First-principles data

- KBa (space group Pm-3m): DFT (PBEsol) density of electronic states g(E) within roughly 0.4 eV on either side of the Fermi level 1.470 states/eV per atom, shear modulus (VRH average) 2.38 GPa, polycrystalline Young's modulus (Hill) 6.39 GPa, frequency of the highest optical mode at Γ in the computed cell 89.91 1/cm, ΔE_mix vs. Im-3m K and Im-3m Ba 164.3 meV/atom, Poisson's ratio (Voigt–Reuss–Hill average) 0.341
- Cd3Pb (space group Pm-3m): DFT (PBEsol) (remark: doubtful) density of electronic states g(E) within roughly 0.4 eV on either side of the Fermi level 0.403 states/eV per atom
- magnesium silver antimonide (MgAgSb) (space group F-43m): DFT-LDA density of electronic states g(E) within roughly 0.4 eV on either side of the Fermi level 0.153 states/eV per atom
- bcc Au: DFT-LDA density of electronic states g(E) within roughly 0.4 eV on either side of the Fermi level 0.303 states/eV per atom